r2SCAN meta-GGA predicts that Mg₈GaAl₂ [Immm] has a mean Bader basin volume (Mg) of 8.7 Å³, a mean Bader basin volume (Ga) of 49.4 Å³ and a mean Bader basin volume (Al) of 55.2 Å³. r²SCAN+rVV10 predicts that YInS3 [P21/m] has a mean Bader basin volume (Y) of 14.7 Å³, a mean Bader basin volume (In) of 17.7 Å³ and a mean Bader basin volume (S) of 33.4 Å³. r2SCAN meta-GGA predicts that HfTiSbP [P63mc] has a mean Bader basin volume (Hf) of 14.2 Å³, a mean Bader basin volume (Ti) of 10.6 Å³, a mean Bader basin volume (Sb) of 29.6 Å³ and a mean Bader basin volume (P) of 22.7 Å³. r²SCAN+rVV10 gives SrIr [R3̄m] a mean Bader basin volume (Sr) of 36.3 Å³ and a mean Bader basin volume (Ir) of 29.4 Å³. r2SCAN meta-GGA gives Ba₅Ag₅Zn₂ [C2/m] a mean Bader basin volume (Ba) of 31.4 Å³, a mean Bader basin volume (Ag) of 36.8 Å³ and a mean Bader basin volume (Zn) of 25.1 Å³. r²SCAN+rVV10 gives C₁₃H₁₄ClNO₇S [P1̄] a mean Bader basin volume (C) of 8.8 Å³, a mean Bader basin volume (H) of 6.2 Å³, a mean Bader basin volume (O) of 16.0 Å³, a mean Bader basin volume (N) of 15.8 Å³, a mean Bader basin volume (S) of 5.5 Å³ and a mean Bader basin volume (Cl) of 31.1 Å³. r2SCAN meta-GGA predicts that Rb3(O2)F2 [Immm] has a mean Bader basin volume (Rb) of 26.2 Å³, a mean Bader basin volume (O) of 16.4 Å³ and a mean Bader basin volume (F) of 19.0 Å³. r2SCAN meta-GGA predicts that Ra₂TcF₈ [C2/m] has a mean Bader basin volume (Ra) of 28.8 Å³, a mean Bader basin volume (Tc) of 10.6 Å³ and a mean Bader basin volume (F) of 16.8 Å³. r2SCAN meta-GGA gives SrMgPd₂Zn₂ [P3̄m1] a mean Bader basin volume (Sr) of 20.7 Å³, a mean Bader basin volume (Mg) of 6.1 Å³, a mean Bader basin volume (Pd) of 27.9 Å³ and a mean Bader basin volume (Zn) of 19.2 Å³. r2SCAN meta-GGA gives Li₂Mo₄O₁₃ [P1̄] a mean Bader basin volume (Li) of 3.1 Å³, a mean Bader basin volume (Mo) of 9.5 Å³ and a mean Bader basin volume (O) of 15.4 Å³. r2SCAN meta-GGA predicts that Y₃GeS₂ [P3̄m1] has a mean Bader basin volume (Y) of 15.7 Å³, a mean Bader basin volume (Ge) of 32.6 Å³ and a mean Bader basin volume (S) of 28.7 Å³. r2SCAN meta-GGA gives Bi14CrO24 [P1] a mean Bader basin volume (Bi) of 20.4 Å³, a mean Bader basin volume (Cr) of 7.3 Å³ and a mean Bader basin volume (O) of 15.1 Å³. r2SCAN meta-GGA gives Cs₂K₂PuO₆ [C2/m] a mean Bader basin volume (Cs) of 34.9 Å³, a mean Bader basin volume (K) of 19.7 Å³, a mean Bader basin volume (Pu) of 12.6 Å³ and a mean Bader basin volume (O) of 17.2 Å³. r2SCAN meta-GGA predicts that CrRu₆Al₅ [Cmmm] has a mean Bader basin volume (Cr) of 9.4 Å³, a mean Bader basin volume (Ru) of 20.6 Å³ and a mean Bader basin volume (Al) of 4.9 Å³. r2SCAN meta-GGA gives Mg9Cu2Al3Si7 [P-6] a mean Bader basin volume (Mg) of 6.5 Å³, a mean Bader basin volume (Cu) of 20.9 Å³, a mean Bader basin volume (Al) of 9.4 Å³ and a mean Bader basin volume (Si) of 34.9 Å³. r2SCAN meta-GGA predicts that La₂Pd₄AgGa₃ [P4̄m2] has a mean Bader basin volume (La) of 22.1 Å³, a mean Bader basin volume (Pd) of 21.5 Å³, a mean Bader basin volume (Ag) of 19.7 Å³ and a mean Bader basin volume (Ga) of 16.3 Å³. r2SCAN meta-GGA predicts that K₅ClF₄ [R3̄m] has a mean Bader basin volume (K) of 20.0 Å³, a mean Bader basin volume (Cl) of 33.4 Å³ and a mean Bader basin volume (F) of 18.8 Å³. r2SCAN meta-GGA predicts that Cs₂RbRhF₆ [Fm3̄m] has a mean Bader basin volume (Cs) of 35.5 Å³, a mean Bader basin volume (Rb) of 23.0 Å³, a mean Bader basin volume (Rh) of 11.7 Å³ and a mean Bader basin volume (F) of 15.4 Å³. r²SCAN+rVV10 predicts that LaAgTe2 [P21/c] has a mean Bader basin volume (Ag) of 24.8 Å³, a mean Bader basin volume (La) of 23.6 Å³ and a mean Bader basin volume (Te) of 43.0 Å³. r²SCAN+rVV10 predicts that CdI2-type MgI₂ [P3̄m1] has a mean Bader basin volume (Mg) of 6.5 Å³ and a mean Bader basin volume (I) of 48.1 Å³. r2SCAN meta-GGA predicts that Zr₂MnSi₂ [C2/m] has a mean Bader basin volume (Zr) of 15.3 Å³, a mean Bader basin volume (Mn) of 13.6 Å³ and a mean Bader basin volume (Si) of 20.0 Å³. r²SCAN+rVV10 predicts that C18H14N4 [P-1] has a mean Bader basin volume (C) of 9.9 Å³, a mean Bader basin volume (H) of 6.2 Å³ and a mean Bader basin volume (N) of 18.8 Å³. r2SCAN meta-GGA predicts that Sr₃Ag₉In₂ [Immm] has a mean Bader basin volume (Sr) of 19.8 Å³, a mean Bader basin volume (Ag) of 24.4 Å³ and a mean Bader basin volume (In) of 24.3 Å³. r²SCAN+rVV10 gives KAuZrSe₃ [P2₁/m] a mean Bader basin volume (K) of 20.5 Å³, a mean Bader basin volume (Au) of 21.9 Å³, a mean Bader basin volume (Zr) of 13.3 Å³ and a mean Bader basin volume (Se) of 31.6 Å³. r2SCAN meta-GGA predicts that La₂Pd₄ZnAl₃ [P4̄m2] has a mean Bader basin volume (La) of 22.2 Å³, a mean Bader basin volume (Pd) of 26.7 Å³, a mean Bader basin volume (Zn) of 15.4 Å³ and a mean Bader basin volume (Al) of 10.0 Å³. r²SCAN+rVV10 gives Y4BCl5 [C2/m] a mean Bader basin volume (Y) of 15.9 Å³, a mean Bader basin volume (B) of 24.4 Å³ and a mean Bader basin volume (Cl) of 30.3 Å³. r2SCAN meta-GGA predicts that NaPrS2 [R-3m] has a mean Bader basin volume (Na) of 9.7 Å³, a mean Bader basin volume (Pr) of 19.8 Å³ and a mean Bader basin volume (S) of 35.1 Å³. r2SCAN meta-GGA predicts that MnCu6Ga2 [C2/m] has a mean Bader basin volume (Mn) of 11.3 Å³, a mean Bader basin volume (Cu) of 12.8 Å³ and a mean Bader basin volume (Ga) of 14.6 Å³. r2SCAN meta-GGA gives FePt₅ [Amm2] a mean Bader basin volume (Fe) of 9.9 Å³ and a mean Bader basin volume (Pt) of 16.0 Å³. r2SCAN meta-GGA gives InOF [Fddd] a mean Bader basin volume (In) of 11.6 Å³, a mean Bader basin volume (O) of 12.7 Å³ and a mean Bader basin volume (F) of 13.5 Å³. r2SCAN meta-GGA gives Tm₅Tl₃ [P6₃/mcm] a mean Bader basin volume (Tm) of 20.8 Å³ and a mean Bader basin volume (Tl) of 38.8 Å³. r2SCAN meta-GGA gives Nb₂AuZn [P2₁/m] a mean Bader basin volume (Nb) of 15.7 Å³, a mean Bader basin volume (Au) of 21.7 Å³ and a mean Bader basin volume (Zn) of 13.7 Å³.